Calculated properties

cyclo[C(CHC)CHCHCHCH] adsorbed on Ru(0001) precovered with 3.9 O per nm², 1.02 nm² surface supercell by rev-vdW-DF2 (remark: the layer rearranges into a higher form than its reference, and a lower one may exist) -> Bader charge on the adsorbate (net) -0.71 e, adsorbate-induced work function change -0.71 eV, top harmonic vibrational frequency of the adsorbed species 3119 1/cm
CHCHCO adsorbed on the Rh(111) surface by rev-vdW-DF2 -> Bader charge on the adsorbate (net) -0.61 e, ΔWF on adsorption, 1.01 nm² per adsorbate -0.26 eV, top harmonic vibrational frequency of the adsorbed species 3019 1/cm
CH₃OH on Mo(110) with 10.7 preadsorbed F atoms per nm², 1.12 nm² surface supercell by rev-vdW-DF2 (remark: the layer rearranges into a lower form than its reference) -> Bader charge on the adsorbate (net) 0.11 e, adsorbate-induced work function change -1.06 eV, top harmonic vibrational frequency of the adsorbed species 3194 1/cm
SiMe4 adsorbed on dried amorphous SiO2, with strained, exposed Si and 1.4 free OH per nm², molecular adsorption, coverage 0.69 nm⁻² by r2SCAN+rVV10 (remark: one small patch, and a learned potential made the glass; the surface is metastable, as it has a lower form) -> Bader charge on the adsorbate (net, positive for electron loss) 0.01 e, adsorption-induced vacuum level shift -0.01 eV